Simulation summary

RuSn<sub>2</sub>(101) [I4/mcm], 8.5 Å thick film / DFT (PBEsol) / mean distance to the nearest neighbour 2.686 Å / distance between the film's outermost nuclei 6.989 Å / shortest distance between two atoms 2.646 Å
WC-type WN(11-20), 8.6 Å thick film / DFT (PBE) / mean distance to the nearest neighbour 2.138 Å / distance between the film's outermost nuclei 7.032 Å / shortest distance between two atoms 2.098 Å
InGa2Al2Sb5 [R3m], (11-20) surface, 4.4 Å film / DFT (PBEsol) / mean distance to the nearest neighbour 2.630 Å / distance between the film's outermost nuclei 3.097 Å / shortest distance between two atoms 2.601 Å
AuCuSn<sub>2</sub>(11-20) [P-3m1], 4.3 Å thick film / DFT (PBE) / mean distance to the nearest neighbour 2.640 Å / distance between the film's outermost nuclei 2.404 Å / shortest distance between two atoms 2.630 Å
alpha-PbO2-type SnO<sub>2</sub>(010), 5.8 Å thick film / DFT (PBE) / mean distance to the nearest neighbour 2.009 Å / distance between the film's outermost nuclei 4.727 Å / shortest distance between two atoms 1.996 Å
CaLi<sub>2</sub>, (10-10)-oriented slab, ~11 Å thick, outermost Ca replaced by Sr / DFT (PBEsol) / mean distance to the nearest neighbour 3.160 Å / height between the outermost atoms 9.187 Å / distance from a replaced site to the nearest atom of the rest of the film 3.553 Å
Zr<sub>2</sub>CSi(010) [Pmc2<sub>1</sub>], 5.0 Å thick film / DFT (PBEsol) / mean distance to the nearest neighbour 2.314 Å / distance between the film's outermost nuclei 3.886 Å / shortest distance between two atoms 2.207 Å
InGaO<sub>3</sub>(11-20) [R3c], 5.3 Å thick film / DFT (PBEsol) / mean distance to the nearest neighbour 1.954 Å / distance between the film's outermost nuclei 4.339 Å / shortest distance between two atoms 1.871 Å
FeSi-type AuBe(001), 4.7 Å thick film / DFT (PBEsol) / mean distance to the nearest neighbour 2.333 Å / distance between the film's outermost nuclei 2.744 Å / shortest distance between two atoms 2.333 Å
ordered Sb<sub>2</sub>Se<sub>1.25</sub>S<sub>0.25</sub>Te<sub>1.5</sub> [P1], two-dimensional structure, N = 2 layers / PBE+D3(BJ) / mean distance to the nearest neighbour 2.853 Å / height between the outermost atoms 17.10 Å / mean spacing of the layers 9.730 Å
In<sub>3</sub>Se<sub>2</sub>S [Cm], two-dimensional structure, layer number N = 1 / PBE+D3(BJ) / mean distance to the nearest neighbour 2.600 Å / height between the outermost atoms 5.484 Å / lattice constant a 3.979 Å / lattice constant b 20.62 Å
rock-salt HfN(001), 9.0 Å thick film / DFT (PBEsol) / mean distance to the nearest neighbour 2.175 Å / distance between the film's outermost nuclei 6.825 Å / shortest distance between two atoms 2.103 Å
Ga<sub>2</sub>AlPAs<sub>2</sub>(010) [Imm2], 8.0 Å thick film / DFT (PBE) / mean distance to the nearest neighbour 2.414 Å / distance between the film's outermost nuclei 6.567 Å / shortest distance between two atoms 2.356 Å
In<sub>2</sub>GaP<sub>3</sub>(11-20) [P3m1], 6.1 Å thick film / DFT (PBEsol) / mean distance to the nearest neighbour 2.431 Å / distance between the film's outermost nuclei 4.655 Å / shortest distance between two atoms 2.314 Å
Mg2Ge3O8, (100) film, about 10 Å thick (on the ordered crystal's own axes), with Zn for the outermost Mg / DFT (PBEsol) / mean distance to the nearest neighbour 1.886 Å / height between the outermost atoms 7.576 Å / distance from a replaced site to the nearest atom of the rest of the film 1.841 Å
RhGe [Pnma], (100) surface, 5.7 Å film / DFT (PBE) / mean distance to the nearest neighbour 2.444 Å / distance between the film's outermost nuclei 4.899 Å / shortest distance between two atoms 2.433 Å